First-principles data

Calculations on cubic Sc2CdGa [Fm-3m, #225] with DFT-r2SCAN (remark: the magnetic order is undecided) yield a magnetization M of 0.07 μB per atom.
With DFT-PBEsol, we obtain for monoclinic Ca2Cu3O6 [P2/m, #10] (remark: the magnetic order is undecided) a magnetization M of 0.00 μB per atom.
With DFT-r2SCAN, we obtain for rhombohedral Ac2NiCoO6 [R-3, #148] a magnetization M of 0.30 μB per atom.
Calculations on NaPbCl3 [Pnma] with r2SCAN+rVV10 yield a magnetization M of 0.00 μB per atom.
Calculations on tetragonal LaZnPO [P4/nmm, #129] with r2SCAN+rVV10 yield a magnetization M of 0.00 μB per atom.
With DFT-r2SCAN, we obtain for Bi3O3(BO3) [R-3] a magnetization M of 0.00 μB per atom.
With DFT-PBE, we obtain for β-Pt2Si a magnetization M of 0.00 μB per atom.
With r2SCAN+rVV10, we obtain for rhombohedral K3Pt3Sb2 [R-3m, #166] a magnetization M of 0.00 μB per atom.